Compound	Symmetry	Method	Result
Rb2CrU2S6	C2/m	r2SCAN+rVV10	volume 28.0 Å3/atom
Sc2NiPt3	Cmmm	DFT-r2SCAN	second-order elastic constant C44 75.3 GPa; second-order elastic constant C55 97.1 GPa; second-order elastic constant C66 102 GPa
CrMnAs	P4/nmm	DFT-r2SCAN	maximum ρλ over the transport axes 151 ×10⁻¹⁶ Ω m²
Fe2Co3Al	Cmmm	DFT-r2SCAN	wavelength of the reflectance dip 410 nm; reflectance at the local minimum of the reflection spectrum 52 %
CeGdGa2I2	P3m1	DFT-HSE06	computed energy gap 0.05 eV
La2Ir2Au	Immm	DFT-r2SCAN	mean Bader atomic volume of lanthanum 20.8 Å³; mean Bader atomic volume of iridium 23.8 Å³; mean Bader atomic volume of gold 24.0 Å³
AgCdScBr6	P-31c	DFT-HSE06	computed direct gap E_g^dir 3.60 eV; computed SOC-corrected band gap 3.53 eV
BaAc2Tl3	P4/mmm	DFT-r2SCAN	barium 5p occupation number per atom 5.9; centre of gravity of the occupied Ba 5p states with respect to the Fermi energy -14.39 eV; actinium 6d occupation number per atom 2.1; centre of gravity of the occupied Ac 6d states with respect to the Fermi energy -2.33 eV; actinium 5f occupation number per atom 0.3; centre of gravity of the occupied Ac 5f states with respect to the Fermi energy -2.49 eV
TlMgTeI	P3m1	r2SCAN+rVV10 shifted to the HSE06 gap	RI (long-wavelength limit) 2.43; high-frequency dielectric constant 5.89; index of refraction at 589 nm 2.64; birefringence in the long-wavelength limit 0.091; double refraction for 589 nm light 0.113; absorption threshold for vertical transitions at α = 1 μm⁻¹ 3.06 eV
NiRu4Ir5	P4/mmm	DFT-r2SCAN	imaginary part of the interband dielectric function at 0.5 eV 216; imaginary part of the interband dielectric function at 0.75 eV 109; imaginary part of the interband dielectric function at 1 eV 66; imaginary part of the interband dielectric function at 1.25 eV 51; imaginary part of the interband dielectric function at 1.5 eV 46; imaginary part of the interband dielectric function at 2 eV 40
BaMnO(BO3)	Pnma	r2SCAN+U	absolute value of eQV_zz/h at the manganese nucleus 37.6 MHz; maximum manganese nuclear quadrupole resonance (NQR) frequency 10.2 MHz; electric field gradient (EFG) V_zz at boron nuclei 2.66 ×10²¹ V/m²; electric field gradient asymmetry η at the boron nucleus 0.16; absolute value of eQV_zz/h at the boron nucleus 2.61 MHz; maximum boron nuclear quadrupole resonance (NQR) frequency 1.31 MHz
C17H10BrNO3	P-1	r2SCAN+rVV10	carbon 2p occupation number per atom 2.7; C 2p-band center vs. VBM (occupied states) -5.32 eV; hydrogen 1s occupation number per atom 0.7; H 1s-band center vs. VBM (occupied states) -6.06 eV; oxygen 2p occupation number per atom 4.4; O 2p-band center vs. VBM (occupied states) -4.81 eV
Y6C2I7	C2/m	r2SCAN+rVV10	mean Bader effective charge Q_B of Y 1.69 e; mean Bader effective charge Q_B of C -2.46 e; mean Bader effective charge Q_B of I -0.74 e
BaCu3InS4	Ama2	DFT-r2SCAN	absolute value of eQV_zz/h at the indium nucleus 125 MHz; maximum indium nuclear quadrupole resonance (NQR) frequency 20.6 MHz
kesterite-type Cu2ZnGeTe4	-	r2SCAN+rVV10	electronic density of states at the Fermi level N(E_F) 0.013 per eV per atom
CaScGa2	Amm2	DFT-r2SCAN	volume 22.8 Å3/atom
Li4TiSe4	I-42m	DFT-r2SCAN	CBM effective mass 1.50 m_0
Ti5FeSb3	P63/mcm	DFT-r2SCAN	Ti 3d contribution to N(E_F) in states per eV per Ti atom 1.00; Fe 3d contribution to N(E_F) in states per eV per Fe atom 0.43; Sb 5s contribution to N(E_F) in states per eV per Sb atom 0.010; Sb 5p contribution to N(E_F) in states per eV per Sb atom 0.086
CaCu3Rh4O12	Im-3	DFT-r2SCAN	small-sphere absorption in water over the 400–700 nm range 12 μm²/μm³; small-sphere absorption in water over the 700–1350 nm range 5.7 μm²/μm³
Ta3W	P4/mmm	DFT-r2SCAN	electronic density of states at the Fermi level N(E_F) 0.99 per eV per atom
CaCdSiO4	Pnma	r2SCAN with spin–orbit coupling	bandgap (r2SCAN, SOC included) 3.15 eV
In4SbS8	Cm	r2SCAN+rVV10	ħω_p 0.25 eV; Fermi-surface rms average of v_F 1.44 ×10⁵ m/s; minimum plasma frequency 0.15 eV; maximum Drude plasma frequency 0.31 eV; best-axis ρλ 874 ×10⁻¹⁶ Ω m²; charge-current spin polarization P_j -56 %
Y4MgV3O12	P-1	r2SCAN+U	mean Bader effective charge Q_B of Y 2.23 e; mean Bader effective charge Q_B of Mg 1.75 e; mean Bader effective charge Q_B of V 2.02 e; mean Bader effective charge Q_B of O -1.39 e
TeSe	I4/mmm	r2SCAN+rVV10	ħω_p 8.99 eV; Fermi-surface rms average of v_F 15.6 ×10⁵ m/s; interconnect figure of merit ρλ 9.58 ×10⁻¹⁶ Ω m²; minimum plasma frequency 1.64 eV; maximum Drude plasma frequency 10.95 eV; best-axis ρλ 6.46 ×10⁻¹⁶ Ω m²